DFT results

Ni4 O8 Sr1 (No. 166) was studied in harmonic phonons (r2SCAN+U, with PBEsol+U's Born charges), where its r2SCAN+U frequency of the lowest zone-center optical mode (imaginary reported as negative) equals 93 cm⁻¹, its ⟨ω_ph⟩ (r2SCAN+U) equals 417 cm⁻¹, its zero-point energy (r2SCAN+U) equals 77.6 meV per atom, its maximum phonon frequency ω_max calculated with r²SCAN+U equals 672 cm⁻¹ and its harmonic volumetric phonon heat capacity ρc_v at 298 K calculated with r²SCAN+U equals 2.284 MJ/(m³·K).

Within harmonic phonons (r2SCAN+U, with PBEsol+U's Born charges), Ca1 Cu2 O3 (No. 65) is found to have a r2SCAN+U frequency of the lowest zone-center optical mode (imaginary reported as negative) of 69 cm⁻¹, a highest Γ-point phonon frequency without LO-TO splitting (r2SCAN+U) of 637 cm⁻¹, a min ω_ph(q) over cell-doubling q (r2SCAN+U, < 0 if imaginary) of -24 cm⁻¹, an imaginary soft-mode frequency from r2SCAN with a Hubbard U correction (most negative value, 0 if none) of -24 cm⁻¹ and a maximum phonon frequency ω_max calculated with r²SCAN+U of 686 cm⁻¹.

Within harmonic phonons (r2SCAN+U, with PBEsol+U's Born charges), Cu6 O8 Ti1 (No. 97) (element: Ti) is found to have a r2SCAN+U frequency of the lowest zone-center optical mode (imaginary reported as negative) of 70 cm⁻¹, a highest Γ-point phonon frequency without LO-TO splitting (r2SCAN+U) of 622 cm⁻¹, a min ω_ph(q) over cell-doubling q (r2SCAN+U, < 0 if imaginary) of 64 cm⁻¹, an imaginary soft-mode frequency from r2SCAN with a Hubbard U correction (most negative value, 0 if none) of 0 cm⁻¹, a maximum phonon frequency ω_max calculated with r²SCAN+U of 650 cm⁻¹ and a ⟨ω_ph⟩ (r2SCAN+U) of 353 cm⁻¹.

Within harmonic phonons (r2SCAN+U, with PBEsol+U's Born charges), Ca1 Cr1 La1 O6 Ti1 (No. 7) is found to have a r2SCAN+U frequency of the lowest zone-center optical mode (imaginary reported as negative) of 93 cm⁻¹, a highest Γ-point phonon frequency without LO-TO splitting (r2SCAN+U) of 766 cm⁻¹, a min ω_ph(q) over cell-doubling q (r2SCAN+U, < 0 if imaginary) of 79 cm⁻¹, an imaginary soft-mode frequency from r2SCAN with a Hubbard U correction (most negative value, 0 if none) of 0 cm⁻¹, a maximum phonon frequency ω_max calculated with r²SCAN+U of 766 cm⁻¹ and a ⟨ω_ph⟩ (r2SCAN+U) of 346 cm⁻¹.

Li1 O10 V4 (No. 1) was studied in harmonic phonons (r2SCAN+U, with PBEsol+U's Born charges), where its r2SCAN+U frequency of the lowest zone-center optical mode (imaginary reported as negative) equals 95 cm⁻¹, its ⟨ω_ph⟩ (r2SCAN+U) equals 411 cm⁻¹, its zero-point energy (r2SCAN+U) equals 76.4 meV per atom, its maximum phonon frequency ω_max calculated with r²SCAN+U equals 1070 cm⁻¹, its ⟨F⟩_O (r2SCAN+U) equals 262 N/m and its average phonon frequency of O (r2SCAN+U) equals 439 cm⁻¹.

Within harmonic phonons (r2SCAN+U, with PBEsol+U's Born charges), B1 Cu2 Fe1 O5 (No. 14) is found to have a r2SCAN+U frequency of the lowest zone-center optical mode (imaginary reported as negative) of 55 cm⁻¹, a ⟨ω_ph⟩ (r2SCAN+U) of 440 cm⁻¹, a zero-point energy (r2SCAN+U) of 81.9 meV per atom, a maximum phonon frequency ω_max calculated with r²SCAN+U of 1356 cm⁻¹, a r2SCAN+U rms vibrational amplitude of Cu per Cartesian direction at 0 K of 0.0404 Å and a ⟨F⟩_Cu (r2SCAN+U) of 209.9 N/m.

B1 O9 V5 (No. 36) was studied in harmonic phonons (r2SCAN+U, with PBEsol+U's Born charges), where its r2SCAN+U frequency of the lowest zone-center optical mode (imaginary reported as negative) equals 68 cm⁻¹, its ⟨ω_ph⟩ (r2SCAN+U) equals 433 cm⁻¹, its zero-point energy (r2SCAN+U) equals 80.6 meV per atom, its maximum phonon frequency ω_max calculated with r²SCAN+U equals 1373 cm⁻¹, its r2SCAN+U rms vibrational amplitude of O per Cartesian direction at 0 K equals 0.0581 Å and its ⟨F⟩_O (r2SCAN+U) equals 259 N/m.

K3 O8 V3 (No. 164) was studied in harmonic phonons (r2SCAN+U, with PBEsol+U's Born charges), where its r2SCAN+U frequency of the lowest zone-center optical mode (imaginary reported as negative) equals 61 cm⁻¹, its highest Γ-point phonon frequency without LO-TO splitting (r2SCAN+U) equals 967 cm⁻¹, its min ω_ph(q) over cell-doubling q (r2SCAN+U, < 0 if imaginary) equals -19 cm⁻¹, its imaginary soft-mode frequency from r2SCAN with a Hubbard U correction (most negative value, 0 if none) equals -19 cm⁻¹ and its maximum phonon frequency ω_max calculated with r²SCAN+U equals 1005 cm⁻¹.

popovite (Cu5O2(AsO4)2) was studied in harmonic phonons (r2SCAN+U, with PBEsol+U's Born charges), where its r2SCAN+U frequency of the lowest zone-center optical mode (imaginary reported as negative) equals 69 cm⁻¹, its highest Γ-point phonon frequency without LO-TO splitting (r2SCAN+U) equals 907 cm⁻¹, its min ω_ph(q) over cell-doubling q (r2SCAN+U, < 0 if imaginary) equals 10 cm⁻¹, its imaginary soft-mode frequency from r2SCAN with a Hubbard U correction (most negative value, 0 if none) equals 0 cm⁻¹, its maximum phonon frequency ω_max calculated with r²SCAN+U equals 938 cm⁻¹ and its ⟨ω_ph⟩ (r2SCAN+U) equals 371 cm⁻¹.

Within harmonic phonons (r2SCAN+U, with PBEsol+U's Born charges), K2NaCrF6 (Fm-3m) is found to have a r2SCAN+U frequency of the lowest zone-center optical mode (imaginary reported as negative) of -12 cm⁻¹, a highest Γ-point phonon frequency without LO-TO splitting (r2SCAN+U) of 564 cm⁻¹, a min ω_ph(q) over cell-doubling q (r2SCAN+U, < 0 if imaginary) of 16 cm⁻¹ and a maximum phonon frequency ω_max calculated with r²SCAN+U of 612 cm⁻¹.

Within harmonic phonons (r2SCAN+U, with PBEsol+U's Born charges), Ca1 Fe3 O12 Si4 (No. 5) is found to have a r2SCAN+U frequency of the lowest zone-center optical mode (imaginary reported as negative) of -77 cm⁻¹, a highest Γ-point phonon frequency without LO-TO splitting (r2SCAN+U) of 1040 cm⁻¹, a min ω_ph(q) over cell-doubling q (r2SCAN+U, < 0 if imaginary) of -314 cm⁻¹, an imaginary soft-mode frequency from r2SCAN with a Hubbard U correction (most negative value, 0 if none) of -314 cm⁻¹ and a maximum phonon frequency ω_max calculated with r²SCAN+U of 1121 cm⁻¹.

O9 Sr2 V3 (No. 9) was studied in harmonic phonons (r2SCAN+U, with PBEsol+U's Born charges), where its r2SCAN+U frequency of the lowest zone-center optical mode (imaginary reported as negative) equals 36 cm⁻¹, its highest Γ-point phonon frequency without LO-TO splitting (r2SCAN+U) equals 974 cm⁻¹, its min ω_ph(q) over cell-doubling q (r2SCAN+U, < 0 if imaginary) equals 14 cm⁻¹, its imaginary soft-mode frequency from r2SCAN with a Hubbard U correction (most negative value, 0 if none) equals 0 cm⁻¹, its maximum phonon frequency ω_max calculated with r²SCAN+U equals 979 cm⁻¹ and its ⟨ω_ph⟩ (r2SCAN+U) equals 375 cm⁻¹.